Computed values

Si3CGe2 (I-4m2), P dopant on a C site, 1/5 substitution
functional: r2SCAN
remark: doubtful: it includes the strain energy of another functional's geometry
energy of substitution: -2.08 eV

GeSSe (P3m1), As substituting for Se, 1 in 9
functional: PBE+D3
remark: doubtful: it includes the strain energy of another functional's geometry
energy of substitution: 1.06 eV

LaNi2SnSi (I4mm), Ga dopant on a Si site, 1/5 substitution
functional: PBE
energy of substitution: 0.38 eV

AlB2-type YB2 (P6/mmm), S substituting for B, 1 in 16
functional: MACE-MPA-0 (machine-learned potential)
energy of substitution: 0.31 eV

GaAlO3 (R32), Sn dopant on an Al site, 1/8 substitution
functional: PBE
energy of substitution: 6.10 eV

SiC (P3m1), N substituting for C (site 1 of 5), 1 in 20
functional: r2SCAN+D3(BJ)
remark: doubtful: it includes the strain energy of another functional's geometry
energy of substitution: -0.10 eV

α-copper indium selenide, Cd dopant on an In site, 1/8 substitution
functional: r2SCAN
energy of substitution: 0.31 eV

SnSi5 (P3m1), In substituting for Sn, 1 in 4
functional: PBEsol
energy of substitution: 0.36 eV

ordered Mg0.5Zn0.5O (P-4m2), Sn dopant on a Zn site, 1/8 substitution
functional: PBE
energy of substitution: 1.63 eV

CdInAlO4 (R3m), Pb dopant on an In site, (0001) biaxial strain ε_∥ = +1.5% (ordered-cell indexing), 1 of 4 sublattice sites
functional: PBE+D3
remark: doubtful: it includes the strain energy of another functional's geometry
energy of substitution: 2.06 eV

ordered Ta0.5Nb0.5N (P-6), Zr dopant on a Ta site (3-fold site), 1/9 substitution
functional: PET-OMAD-S (machine-learned potential)
energy of substitution: -0.59 eV

ordered Al0.5Ga0.5As (I-4m2), Se dopant on an As site (next to 2 Al and 2 Ga), 1/16 substitution
functional: PET-OMat-S (machine-learned potential)
energy of substitution: -0.19 eV

NbCoSn (I-4m2), Pt dopant on a Co site, doped at 1 in 8, biaxially strained by -1.5% in the (001) plane
functional: PBE
remark: doubtful: it includes the strain energy of another functional's geometry
energy of substitution: 0.34 eV

CdTe (cadmium(II) telluride) (P3m1), Bi dopant on a Te site, 1/18 substitution
functional: PBE+D3(BJ)
remark: doubtful: it includes the strain energy of another functional's geometry
energy of substitution: 2.12 eV

cubic barium silicide (P4132), Zn dopant on a Si site, 1/16 substitution
functional: MACE-MPA-0 (machine-learned potential)
energy of substitution: -0.14 eV

LiCuAg6O4 (C2), Cl dopant on an O site, 1/8 substitution
functional: PBE
remark: doubtful
energy of substitution: 0.82 eV

C15 CaIr2 (Fd-3m), Pt dopant on an Ir site, 1/16 substitution
functional: PBE
remark: doubtful: it includes the strain energy of another functional's geometry
energy of substitution: -0.76 eV

In3As2Sb (I-4m2), Se substituting for Sb, 1 in 5
functional: r2SCAN
remark: doubtful
energy of substitution: -0.66 eV

PtNiSi2 (Pmc21), Pd dopant on a Ni site, 1/8 substitution
functional: MACE-MPA-0 (machine-learned potential)
energy of substitution: -0.05 eV

Sr2TiNbO6 (I4/m), Ca dopant on a Sr site, 1/6 substitution
functional: PET-MAD-S 1.6 (machine-learned potential)
energy of substitution: 0.46 eV

Mg2ZnO3 (P-3m1), Cu dopant on a Zn site, 1/6 substitution
functional: r2SCAN
energy of substitution: 2.10 eV

Sn3Ge2SiN8 (Imm2), Al dopant on a Ge site, 1/4 substitution
functional: MS2
remark: doubtful: it includes the strain energy of another functional's geometry
energy of substitution: -1.65 eV

W2C (P-31m), N substituting for C (site 2 of 2), 1 in 9
functional: PET-MAD-S 1.6 (machine-learned potential)
energy of substitution: -0.16 eV

BN (P-6m2), C substituting for N (site 1 of 2), 1 in 18
functional: LDA
remark: doubtful: it includes the strain energy of another functional's geometry
energy of substitution: 5.53 eV